At the r²SCAN level, Ta3NbPt (P21/m, No. 11) shows a permittivity at 633 nm (ε1) of -6.3 and a permittivity at 633 nm (ε2) of 27.

At the r²SCAN level, YPdP (P63/mmc, No. 194) shows a permittivity at 633 nm (ε1) of 9.1 and a permittivity at 633 nm (ε2) of 19.

According to r²SCAN, IrPt3 (P4/nmm) has a permittivity at 633 nm (ε1) of -27 and a permittivity at 633 nm (ε2) of 24.

At the r²SCAN level, Ba2NiPt6Si (R-3m) shows a permittivity at 633 nm (ε1) of -1.0 and a permittivity at 633 nm (ε2) of 19.

According to r²SCAN, Sc4Rh2Pd (R-3m) has a permittivity at 633 nm (ε1) of -2.1 and a permittivity at 633 nm (ε2) of 16.

At the r²SCAN level, Sc2HfB6 (P6/mmm, No. 191) shows a permittivity at 633 nm (ε1) of 9.8 and a permittivity at 633 nm (ε2) of 5.1.

According to r²SCAN, TaNb5Sn2 (P-4m2) has a permittivity at 633 nm (ε1) of 1.6 and a permittivity at 633 nm (ε2) of 26.

According to r2SCAN+rVV10, La4AsTe2S (P2/m, No. 10) has a permittivity at 633 nm (ε1) of 2.8 and a permittivity at 633 nm (ε2) of 2.1.

According to r²SCAN, Ca2Ag4In3 (P-3m1, No. 164) has a permittivity at 633 nm (ε1) of -19 and a permittivity at 633 nm (ε2) of 17.

At the r²SCAN level, ScIr2SiB (I4mm, No. 107) shows a permittivity at 633 nm (ε1) of 6.4 and a permittivity at 633 nm (ε2) of 12.

According to r2SCAN+rVV10, Pt2TeS6 (P-31m) has a permittivity at 633 nm (ε1) of 23 and a permittivity at 633 nm (ε2) of 7.4.

According to r²SCAN, Ca2LaAg2Sn2 (R-3m, No. 166) has a permittivity at 633 nm (ε1) of 6.9 and a permittivity at 633 nm (ε2) of 16.

At the r²SCAN level, Zr2Rh5Ge (Pbam, No. 55) shows a permittivity at 633 nm (ε1) of 15 and a permittivity at 633 nm (ε2) of 29.

At the r2SCAN+rVV10 level, HfTe3 (Cmcm) shows a permittivity at 633 nm (ε1) of 2.8 and a permittivity at 633 nm (ε2) of 7.7.

According to r²SCAN, RhIrZnGe (F-43m, No. 216) has a permittivity at 633 nm (ε1) of 4.0 and a permittivity at 633 nm (ε2) of 19.

At the r²SCAN level, ZrTi6Bi6 (P6/mmm, No. 191) shows a permittivity at 633 nm (ε1) of 4.2 and a permittivity at 633 nm (ε2) of 21.

According to r²SCAN, MgFePt2 (P4/mmm, No. 123) has a permittivity at 633 nm (ε1) of -0.63 and a permittivity at 633 nm (ε2) of 37.

At the r²SCAN level, Sr2Ag3Au (Fmmm) shows a permittivity at 633 nm (ε1) of -6.6 and a permittivity at 633 nm (ε2) of 12.

At the r²SCAN level, AgZn4In (F-43m) shows a permittivity at 633 nm (ε1) of -38 and a permittivity at 633 nm (ε2) of 25.

At the r²SCAN level, NaSrPt6B2 (P6/mmm) shows a permittivity at 633 nm (ε1) of -6.3 and a permittivity at 633 nm (ε2) of 20.

According to r²SCAN, CaMg8 (I4/mmm, No. 139) has a permittivity at 633 nm (ε1) of -24 and a permittivity at 633 nm (ε2) of 10.

At the r²SCAN level, Nb12Al3Sb (Pmmm) shows a permittivity at 633 nm (ε1) of 0.10 and a permittivity at 633 nm (ε2) of 27.

According to r²SCAN, La2Pt6CuB (R-3m, No. 166) has a permittivity at 633 nm (ε1) of 2.3 and a permittivity at 633 nm (ε2) of 24.

According to r²SCAN, CaPtAuIn2 (P4/nmm, No. 129) has a permittivity at 633 nm (ε1) of -13 and a permittivity at 633 nm (ε2) of 10.

At the r²SCAN level, Au2ZnAl (C2/m, No. 12) shows a permittivity at 633 nm (ε1) of -18 and a permittivity at 633 nm (ε2) of 29.

At the r²SCAN level, MgIr4B4 (P42/n, No. 86) shows a permittivity at 633 nm (ε1) of 8.7 and a permittivity at 633 nm (ε2) of 14.

According to r²SCAN, RaAgF6 (R-3m, No. 166) has a permittivity at 633 nm (ε1) of 4.5 and a permittivity at 633 nm (ε2) of 0.34.

According to r²SCAN, Sc2RhAs2 (P63/mmc, No. 194) has a permittivity at 633 nm (ε1) of 10 and a permittivity at 633 nm (ε2) of 13.

At the r²SCAN level, Nb12Zn3Sn (Pmmm, No. 47) shows a permittivity at 633 nm (ε1) of -6.3 and a permittivity at 633 nm (ε2) of 28.

At the r²SCAN level, HfNi15Si4 (P4/mmm, No. 123) shows a permittivity at 633 nm (ε1) of -10 and a permittivity at 633 nm (ε2) of 32.

According to r²SCAN, SrAg2GaSn (Imm2, No. 44) has a permittivity at 633 nm (ε1) of 0.69 and a permittivity at 633 nm (ε2) of 23.

According to r²SCAN, SrSc4Au5 (P4/mmm, No. 123) has a permittivity at 633 nm (ε1) of -3.0 and a permittivity at 633 nm (ε2) of 7.0.